First-principles data

transition state of the gas-phase ligand exchange SnCl4 + SiH3N(CH3)2 → Sn(N(CH3)2)Cl3 + SiH3Cl, reaction path with spin multiplicity 1; ωB97X-D3(BJ); r(Si–Cl) for the bond being formed 2.30 Å; Mayer bond index for the forming Si-Cl bond 0.69